Simulation summary

Compound & Space group & System & Functional & Remark & Result \\
\hline
indium gallium zinc oxide InGaZnO$_4$ & P2/m & oxygen vacancy, ordered-cation cell, O site, neighbours 1 Ga + 3 In, d$_{avg}$ = 2.15 Å, M = 0 μB (q = +2), M = 1 μB (q = +1), metastable at q = +1 & DFT (r2SCAN) & one charge is never the lowest (negative U); one charge would lose its carrier to a band; such values missed their lab check & relaxation energy in charge state +2, from the equilibrium geometry of charge state +1 0.80 eV; Huang–Rhys factor for lattice relaxation after the charge-state change +1 → +2, evaluated in charge state +2 30; effective phonon frequency ħΩ for charge state +2 in the +2/+1 configuration coordinate diagram 21 meV; effective phonon frequency ħΩ for charge state +1 in the +2/+1 configuration coordinate diagram 17 meV; spectral width of the emission at T = 0 K (h⁺ capture, initial q = +1) 0.42 eV \\
β-Si3N4 & P63/m & Zn on Si's site, net spin 1 μB at charge -1 and 0 μB at charge -2 & DD-r2SCAN & such values missed their lab check & emission FWHM at 0 K for electron capture in charge state -1 0.66 eV; spectral width of the emission at T = 0 K (h⁺ capture, initial q = -2) 0.59 eV \\
BN & F-43m & interstitial fluorine, net charge -1 per defect, number density 1 x 10^20/cm^3, scattering by free charge carriers excluded & r2SCAN + T-matrix and Boltzmann transport & this method missed its lab check on dopants that give free carriers; the defect's scattering is probably a little low & average phonon-defect relaxation rate 1/τ at 3 THz, force-constant change only 0.55 ns⁻¹; average phonon-defect relaxation rate 1/τ at 4 THz, force-constant change only 1.8 ns⁻¹; average phonon-defect relaxation rate 1/τ at 6 THz, force-constant change only 11 ns⁻¹; average phonon-defect relaxation rate 1/τ at 8 THz, force-constant change only 39 ns⁻¹; average phonon-defect relaxation rate 1/τ at 12 THz, force-constant change only 300 ns⁻¹; average phonon-defect relaxation rate 1/τ at 16 THz, force-constant change only 210 ns⁻¹ \\
LiF(100) & - & ligand transfer F* + Al(CH3)3 → CH3* + AlF(CH3)2, which hands CH3 to a top Li atom (originally bonded to 5 F), 1.18 nm² cell & HSE06-D3(BJ)//r2SCAN+rVV10 & not checked against measurements & E$_{ads}$ before reaction (negative = bound) -1.41 eV \\